an Ir atom dissolved interstitially in amorphous Ta36Si14N50 (inserted into the largest voids, then relaxed, average over sites) was studied in RPBE on r2SCAN geometries (remark: not checked against measurements; a learned potential made the glass; the glass settled further at some sites), where its solution energy with bulk iridium as the reference state equals 0.46 eV.